Y3Mg2Ag (P4/mmm, tetragonal)
functional: r2SCAN
calculated energy gap: 0.0 eV

NiAg3Al6 (Pnnm, orthorhombic)
functional: r2SCAN
hyperbolic spectral bandwidth Δ(ħω): 0.00 eV
mean imaginary part of the interband dielectric function from 800 to 2500 nm: 44